Computed values

With r²SCAN+D3(BJ), we obtain for a sheet of HfVS2Se2 (Pm) (1 layer) a magnetic moment of 0.2 μB per atom.

With HSE06, we obtain for a neutral Rh interstitial in trigonal RhNiKCl6 (P312, #149) (27 atoms/cell) a calculated widest gap in the density of states around EF of 1.656 eV, a calculated ε(lowest unoccupied) − ε(highest occupied) of 1.656 eV, a net spin magnetization integrated over the cell of 7 μB and a largest local magnetic moment (spin contribution) of 1.666 μB.

With HSE12, we obtain for the (001) surface of TaGe (P213) (5.1 Å film) an average DOS within approximately ±0.2 eV of the Fermi level of 0.357 states/eV per atom.

With HSE06, we obtain for tetragonal PdBaSi3(100) (I4mm, #107) (8.7 Å thick film) a calculated band-gap energy of 0.0 eV.

With GFN1-xTB (tight binding), we obtain for monoclinic Al5Ga3PAs7 (Pm, #6) a K0 of 64 GPa.

With PBEsol, we obtain for tetragonal Al3CuCo2 (P4/mmm, #123) a V/N of 12 A^3/atom.

With optB88-vdW, we obtain for hexagonal In3IrCa3Ge2 (P-62m, #189) an average DOS within approximately ±0.2 eV of the Fermi level of 0.612 states/eV per atom.

With HSEsol, we obtain for orthorhombic Zn2Ag3Mg3(100) (Immm, #71) (6.7 Å thick film) an E_vac − EF of 3.4 eV.

With WC, we obtain for cubic SrBaNaO6I (F-43m, #216) a calculated band-gap energy of 1.7 eV.

Calculations on cubic RuV2Ti(110) (F-43m, #216) (4.2 Å thick film) with r2SCAN yield a surface energy σ of 2.5 J m-2.

Calculations on Pd on the Fe site (12-fold site) in ε-Al8Fe5 (substitution level 1/10) with rMS-RPBEl (remark: doubtful: it includes the strain energy of another functional's geometry) yield a substitution energy of -0.7 eV.

Calculations on Ga7AlAs8 (P3m1) with r2SCAN yield a cell length a of 3.996 Å and a lattice parameter c of 26.34 Å.

With HSE06, we obtain for orthorhombic RuMo5Nb6 (Immm, #71) (remark: doubtful: it includes the strain energy of another functional's geometry) a ΔHf of -0.2 eV per atom.

Calculations on a neutral Se vacancy (site 3 of 3) in Ag2FeGeSe4 (Pmn21) (32-atom cell) with TM yield a net spin magnetization integrated over the cell of 0.000 μB and a largest local magnetic moment (spin contribution) of 3.171 μB.

With r2SCAN, we obtain for the (001) surface of V4W5 (C2/m) (6.5 Å film) a nearest-neighbor distance averaged over all atoms of 2.527 Å, a height difference between the highest and lowest nuclei in the film of 5.511 Å and a minimum distance between any two atoms of 2.499 Å.

Calculations on Ga on the Co site in hexagonal CoMnGe (P63/mmc, #194) (substitution level 1/12) with PBEsol+DMFT yield a max. long-lived d moment (PM state) of 3.157 μB and a largest unscreened (instantaneous) d-shell local moment of 3.394 μB.

Calculations on Ge on the Ga site (site 2 of 2) in monoclinic Ga3Sc5 (C2/m, #12) (substitution level 1/12) with HSE06 (remark: doubtful) yield a substitution energy of -1.0 eV.

Calculations on orthorhombic SnCaRb2 (Cmcm, #63) with PBEsol yield a ΔHf of -0.1 eV per atom.

Calculations on In on the Al site (next to 6 Al, 2 Ir and 5 Pd) in rhombohedral Al4Pd3Ir (R3, #146) (substitution level 1/16) with r2SCAN yield a substitution energy of 1.3 eV.

Calculations on monoclinic ZnMgSi2Sb2As2 (C2, #5) with PBEsol+U yield a polycrystalline longitudinal elastic wave velocity vl of 4.628 km/s, a polycrystalline transverse sound velocity of 2.508 km/s and a θD from elastic constants of 283.9 K.

Calculations on monoclinic Pd5S2(001) (C2/c, #15) (5.3 Å thick film) with r2SCAN yield an average DOS within approximately ±0.2 eV of the Fermi level of 0.601 states/eV per atom.

Calculations on rhombohedral TlLaSeTe (R3m, #160) with HSE06 yield a calculated widest gap in the density of states around EF of 1.894 eV and a calculated ε(lowest unoccupied) − ε(highest occupied) of 1.894 eV.

Calculations on the (100) surface of NbMo4 (I4/m) (7.1 Å film) with HISS yield a calculated band-gap energy of 0.0 eV.

With vdW-DF3-opt1, we obtain for Co2CuSi2 (P4/mbm) an average DOS within approximately ±0.4 eV of the Fermi level of 0.334 states/eV per atom.

Calculations on monoclinic SnIn2GeTe4 (P2/m, #10) with HSE06 yield a K0 of 46 GPa.

Calculations on Pb on the Ag site in tetragonal CdAg2GeS4 (I-42m, #121) (substitution level 1/8) with HSE06 yield a calculated widest gap in the density of states around EF of 1.635 eV and a calculated ε(lowest unoccupied) − ε(highest occupied) of 0.000 eV. Experiment gives undoped CdAg2GeS4 (orthorhombic) a band gap of 2.32 eV.

Calculations on the neutral Cd vacancy (site 1 of 3) in monoclinic Zn3Cd3Mg2S8 (Pm, #6) (32 atoms/cell) with PBEsol (remark: doubtful: the moment doesn't fit the electron count, so bands are partly filled on this k-mesh) yield a calculated widest gap in the density of states around EF of 1.768 eV and a calculated ε(lowest unoccupied) − ε(highest occupied) of 0.000 eV.

Calculations on neutral interstitial H in hexagonal GaZnMg14 (P-6m2, #187) (48 atoms/cell) with r2SCAN yield a maximum host-atom displacement Δr_max of 0.044 Å.

Calculations on a freestanding sheet of monoclinic In2SSe2 (C2/m, #12) (number of layers: 1) with r²SCAN+rVV10 yield an electron band mass of 0.47 m_e.

Calculations on Te on the Ru site in orthorhombic Al2Ru (Fddd, #70) (substitution level 1/8) with SevenNet-0 (machine-learned potential) yield a substitution energy of 3.4 eV.

Calculations on tetragonal Sn2Pb3S3Se2(110) (I4mm, #107) (8.9 Å thick film) with GAM yield an E_vac − E_VBM of 4.1 eV.

Calculations on tetragonal RaPo3(100) (P4/mbm, #127) (4.1 Å thick film) with BEEF-vdW yield an E_vac − E_VBM of 4.3 eV.